Calculated properties

We ran LDA on Ge2Al2Se5 (P-3m1) (remark: without LO-TO splitting) and found that its top zone-centre optical mode is 354 cm-1.
When Y2VB2 (P4_2/mnm, No. 136) is calculated with PBE, the formation energy per atom is -0.06 eV/atom.
When LaAg2Al3 (P6/mmm, No. 191) is calculated with PBEsol, the formation energy per atom is -0.41 eV/atom.
When Lu4Ti3O12 (R-3, No. 148) is calculated with PW91, the effective mass of electrons is 1.43 m₀.
When 4H-SiC (+2% biaxial strain in the (0001) plane, other dimensions held) is calculated with PBE, the directional harmonic mean hole mass ⟨1/mh*⟩⁻¹ is 0.507 m₀, the elastic strain energy is 14.63 meV atom⁻¹ and the mean in-plane stress σ∥ (positive = tensile) is 10.77 GPa. When unstrained SiC (4H, P63mc) is measured, the hole mass is 1 m_e (300 K).
When Ni (Fm-3m) (-1.5% biaxial strain in the (111) plane, other dimensions held) is calculated with PBE, the electronic DOS in a window of about ±0.2 eV centered on the Fermi energy is 1.532 states/eV per atom, the average Fermi velocity is 3.010 10⁵ m/s, the spin polarization near the Fermi level is -78.46 %, the highest spin moment of any atom is 0.657 μB, the elastic strain energy is 7.293 meV atom⁻¹ and the mean in-plane stress σ∥ (positive = tensile) is -7.803 GPa. Experiment gives unstrained Ni (fcc, Fm-3m) an ordered moment of 0.6 μB (for Ni, 0 K, neutron diffraction).
When Mg2TiGeO6 (R3, No. 146) (at 20 GPa) is calculated with PBEsol, the V/N is 9.1 Å³ per atom.
When Pt2Mo-type VNi2 (Immm, No. 71) (+1% uniaxial strain along [100]) is calculated with MEAM (force field) (remark: doubtful: it relaxed to a cell whose proportions differ from the given one's by over 8%), the lowest optical phonon frequency at Γ (imaginary shown as negative) is 220.9 cm-1.